Calculated properties

zinc metastannate (ZnSnO$_{3}$) [C2/m], (100) face, 19.0 Å film
functional: PBE+D3(BJ)
ionization potential: 6.10 eV

SnGe2N4 [P21/m]
functional: DFT-PBEsol
bulk elastic modulus: 160 GPa

ordered GaP$_{0.5}$As$_{0.5}$ [R3m], Ga$_\text{P}^{0}$ (site 2 of 2), 32-atom cell, from the pure elements
functional: DFT (LDA)
remark: doubtful: it includes the strain energy of another functional's geometry
E$_{form}$: 2.02 eV

GeCrTe$_{3}$, Al$_\text{Cr}$ in a sheet, 25% Al
functional: DFT-PBEsol
cell spin magnetic moment: 9 μ_B
largest local magnetic moment (spin contribution): 2.807 μ_B